Computed values

| compound | symmetry | case | functional | remark | result |
|---|---|---|---|---|---|
| beta-Si3N4 | P63/m | Os on Si's site, net spin 0 μB at charge 0 and 1 μB at charge -1 | DD-r2SCAN | such values missed their lab check | full width at half maximum of the emission band at 0 K for hole capture at charge -1 0.53 eV |
| monoclinic HfO2 | - | Au_i, net spin 1 μB at charge 0 and 0 μB at charge -1 | DD-r2SCAN | one charge is never the lowest (negative U); one vibration describes it poorly; the host also self-traps holes; such values missed their lab check | full width at half maximum of the emission band at 0 K for hole capture at charge -1 0.41 eV |
| GaN | - | Mo_i, net spin 0 μB at charge +4 and 1 μB at charge +3, in a metastable form at charge +3 | DFT (r2SCAN) | a lower electronic state was found; such values missed their lab check | free-to-bound emission linewidth at 0 K (electron capture in charge state +4) 0.40 eV |
| β-Ga2O3 | C2/m | interstitial C, net spin 1 μB at charge +1 and 0 μB at charge 0, in a metastable form at charge +1 | hybrid DFT (HSE06) | one charge is never the lowest (negative U); the host also self-traps holes; such values missed their lab check | full width at half maximum of the emission band at 0 K for hole capture at charge 0 0.56 eV |
| Si | - | S_Si, net spin 0 μB at charge +2 and 1 μB at charge +1 | HISS | such values missed their lab check | free-to-bound emission linewidth at 0 K (electron capture in charge state +2) 0.08 eV; full width at half maximum of the emission band at 0 K for hole capture at charge +1 0.08 eV |
| 4H-SiC | - | Cl_C, on the hexagonal site of C, net spin 1 μB at charge +2 and 0 μB at charge +1 | hybrid DFT (HSE06) | the spin is unsure; such values missed their lab check | free-to-bound emission linewidth at 0 K (electron capture in charge state +2) 0.30 eV; full width at half maximum of the emission band at 0 K for hole capture at charge +1 0.46 eV |
| monoclinic ZrO2 | #14 | Re_Zr, net spin 3 μB at charge 0 and 2 μB at charge -1 | hybrid DFT (HSE06) | the host also self-traps holes; such values missed their lab check | full width at half maximum of the emission band at 0 K for hole capture at charge -1 0.54 eV |
| quartz (SiO2) | #154 | P_Si–V_O center, net spin 0 μB at charge +1 and 1 μB at charge 0, in a metastable form at charge 0 | HISS | such values missed their lab check | full width at half maximum of the emission band at 0 K for hole capture at charge 0 0.65 eV |
| GaAs | - | Cr_Ga, net spin 2 μB at charge +1 and 3 μB at charge 0 | HISS | may be a broken-symmetry spin state; such values missed their lab check | free-to-bound emission linewidth at 0 K (electron capture in charge state +1) 0.11 eV |
| zinc-blende GaP | - | Tc on Ga's site, net spin 1 μB at charge +1 and 0 μB at charge 0 | DD-r2SCAN | such values missed their lab check | free-to-bound emission linewidth at 0 K (electron capture in charge state +1) 0.13 eV; full width at half maximum of the emission band at 0 K for hole capture at charge 0 0.12 eV |
| Ge | - | Bi_Ge–V_Ge center, net spin 2 μB at charge -1 and 1 μB at charge -2 | HISS | the spin is unsure; such values missed their lab check | free-to-bound emission linewidth at 0 K (electron capture in charge state -1) 0.08 eV; full width at half maximum of the emission band at 0 K for hole capture at charge -2 0.08 eV |